Calculated properties

Within DFT (r2SCAN), Ru3Ni3GeSi5 (P4mm) is found to have a cell volume per atom of 12.5 A^3/atom.
Within DFT-PBEsol, MgBe2Zn2S5 (R3m) (-3% biaxial strain in the (10-10) plane) is found to have an effective mass of electrons of 0.43 mₑ.
ordered Ta0.875Nb0.125 (Pmmm) was studied in DFT (LDA), where its density of states N(E) averaged over approximately E_F ± 0.2 eV equals 1.412 states/eV per atom.
ordered Zr0.5Hf0.5SeTe (P2/m) was studied in DFT (LDA) (remark: doubtful: it includes the strain energy of another functional's geometry), where its formation enthalpy equals -1.07 eV/atom.